Q: What does harmonic transition-state theory on RPBE//rev-vdW-DF2 give for the reaction Ru(C2H5)Cp(CO)2* → Ru(CH3CH)Cp(CO)2* + H* on Ru(0001) precovered with 1.9 (Cp) per nm² (1.59 nm² surface supercell) (remark: may be too fast, as any rise to the separated fragments isn't counted)?
A: The log10(reaction probability per collision from the gas) at 300 °C, site blocking by the layer ignored is -13.0.

Task: estimate the harmonic transition-state theory on RPBE//rev-vdW-DF2 result for the reaction Mo(CH2CHCH2)Cp(CO)2* → MoCp(CO)2* + CH2CHCH2* on Mo(110) precovered with 1.1 (Cp) per nm² (1.75 nm² surface supercell) (remark: the saddle has no imaginary mode on a rigid slab; may be too fast, as any rise to the separated fragments isn't counted).
Answer: log10(reaction probability per collision from the gas) at 300 °C, site blocking by the layer ignored 0.0